{"formula": "H interstitial in an amorphous In-Ta mixed oxide (In:Ta = 5:1 by moles of metal)", "case": "mean over 4 sites with 2 In around the site", "xc": "HSE06 hybrid DFT", "remark": "a learned potential made the glass; probably too shallow; leaves out levels buried in the valence band", "filled Kohn-Sham level of H relative to the conduction band minimum (charge -1) [eV]": -2.27}
{"formula": "interstitial H in amorphous In-Ga-Sn-Zn oxide (In:Ga:Sn:Zn = 2:1:1:2)", "case": "mean over sites", "xc": "HISS", "remark": "a learned potential made the glass; leaves out levels buried in the valence band, so may be too shallow", "filled Kohn-Sham level of H relative to the conduction band minimum (charge -1) [eV]": -2.72}
{"formula": "interstitial H in amorphous Al-Sn-Zn oxide (Al:Sn:Zn = 1:2:4)", "case": "mean over sites", "xc": "DD-PBE0", "remark": "a learned potential made the glass; leaves out levels buried in the valence band, so may be too shallow", "filled Kohn-Sham level of H relative to the conduction band minimum (charge -1) [eV]": -3.30}